Formula  Symmetry  System  Theory  Remark  Result
NiMnIn2O6  P21/c  (010) surface, ending in O over O and InO  r2SCAN+U  -  outer atoms move out from slab middle (O) -0.14 Å
Zr2InN  P63/mmc  (10-11) surface, ending in half a plane of N over In  r2SCAN  -  surface energy 1.58 J/m²
CuGaTeSe  Cc  (010) surface, GaTeSe termination above Cu, from the bulk band edges  HSE06  -  ionization potential 5.35 eV
BaAg2GeSe4  I222  aluminum dopant on a germanium site (AlGe), in the growth limit that most favours this defect  r2SCAN+rVV10 with HSE06 band edges  Its formation energy is below zero at every Fermi level, so either the crystal takes up this defect in bulk, or a competing phase that would limit it isn't listed  formation energy with Fermi level at valence band top (charge 0) -0.21 eV; formation energy with Fermi level at valence band top (charge -1) -0.17 eV
Zn2TeSe  I-42d  Te on Se's site, in the growth that favours it most  r2SCAN+rVV10 with HSE06 band edges  -  formation energy with Fermi level at valence band top (charge 0) 0.08 eV
Hf2Pd2InBi  I-42d  (001) surface, 2 Pd termination above Hf2InBi, from the bulk band edges  HSE06  -  electron affinity 3.67 eV
Sr2Zr7O16  R-3  O migration by the vacancy mechanism, charge: -2, path: the easiest  HSE06 on a learned potential's paths  -  migration barrier 1.34 eV
ordered MgSe0.5S0.5  R-3m  sulfur self-interstitial (S_i), in the growth limit that most favours this defect  r2SCAN with HSE06 band edges  further charges may be stable  formation energy with Fermi level at valence band top (charge 0) 2.17 eV; formation energy with Fermi level at valence band top (charge -2) 8.16 eV
CdTc2O8  P-3m1  -  r2SCAN+rVV10  -  computed layer band gap 4.05 eV; computed layer least direct gap 4.07 eV
NiPdGe  P4/nmm  As at infinite dilution  r2SCAN  it replaces Ge  heat of solution at saturation 0.12 eV; change of volume 1.4 Å³ per solute atom
ordered Ba0.5Sr0.5As  P-62m  (10-11) surface, a half layer of Sr termination above BaAs, from the bulk band edges  r2SCAN+rVV10  -  electron affinity 2.38 eV
Ni3Pt  I4/mmm  (101) surface, Ni termination above Ni and Pt and, on the other side, Ni termination above Pt  r2SCAN  -  mean surface energy 2.34 J/m²; mean tensile surface stress averaged over directions 1.1 N/m
rock-salt SnTe  Fm-3m  dilute Ba solute  r2SCAN+rVV10  it replaces Sn  heat of solution at saturation 0.69 eV; change of volume 25.3 Å³ per solute atom
MgCdGe2As4  I-4  As vacancy, in the growth that favours it most  r2SCAN+rVV10 with HSE06 band edges  -  formation energy with Fermi level at valence band top (charge -3) 5.51 eV
BaZr4(PO4)6  R-3  barium self-interstitial (Ba_i)  r2SCAN with HSE06 band edges  further charges may be stable  unpaired electrons (charge +2) 0.00; unpaired electrons (charge +1) 1
Ba2Sc2P2O  I4/mmm  -  r2SCAN+rVV10  -  exfoliation energy 42.1 meV/Å²; exfoliation energy 107 meV/atom; layer states at Fermi level 0.66 per eV per atom; layer work function 2.83 eV; layer net moment 0.58 μB per formula unit
Na2O2·8H2O  C2/c  (10-1) surface, ending in 2 H over H, from the bulk band edges  r2SCAN+rVV10  -  ionization potential 4.99 eV
WCo7  P-6m2  neutral cobalt vacancy defect (VCo), cobalt-rich environment, crystallographic site 3k at (x, y, z) = (0.83, 0.17, 0.5)  r2SCAN  -  formation energy 1.80 eV
Ca3WO6  R-3  fluorine dopant on an oxygen site (FO), Wyckoff position 18f (0.03, 0.19, 0.4), at the chemical potential limit most favorable to the defect  r2SCAN with HSE06 band edges  further charges may be stable  formation energy with Fermi level at valence band top (charge +1) -2.99 eV; formation energy with Fermi level at valence band top (charge 0) 0.65 eV
C8H7CoN3O2S2  P-1  (010) surface, ending in H (out of HN) over H, S, half a plane of C, H (out of CH2), CHO (out of C3HO), 2 C (out of C3HO), N, CH (out of CH2), half a plane of C, H, N (out of HN) and CS  r2SCAN+rVV10  -  tensile surface stress averaged over directions 0.1 N/m
pyrite-type SiAs2  -  neutral arsenic vacancy defect (VAs), arsenic chemical potential at its upper limit  r2SCAN  -  formation energy 1.27 eV
Ba2TeSe2  I4/mmm  fluorine dopant on a selenium site (FSe), in the growth limit that most favours this defect  r2SCAN+rVV10 with HSE06 band edges  -  formation energy with Fermi level in mid gap 1.28 eV
AuTa2Se6  C2/m  -  r2SCAN+rVV10  -  layer spacing in the crystal 6.21 Å; shortest contact between layers 3.59 Å
MgxZn1−xSiAs2 (x = 0.5)  I-42d  random substitutional alloy  r2SCAN  -  formation energy -0.34 eV per atom